Computed values

At the r²SCAN + T-matrix and Boltzmann transport level, Mn at the Si position in 3C-SiC (defect conc. 1E20/cm3, q = +1, 2 unpaired e⁻, excl. free-carrier scattering) (remark: this method missed its lab check on dopants that give free carriers; the defect's scattering is probably a little low; leaves out scattering by the defect's spin or reorientation) shows a mean phonon-defect scattering rate (2 THz) of 0.13 ns⁻¹, a mean phonon-defect scattering rate (3 THz) of 0.78 ns⁻¹, a mean phonon-defect scattering rate (4 THz) of 3.3 ns⁻¹, a mean phonon-defect scattering rate (6 THz) of 78 ns⁻¹, a mean phonon-defect scattering rate (8 THz) of 130 ns⁻¹ and a mean phonon-defect scattering rate (12 THz) of 68 ns⁻¹.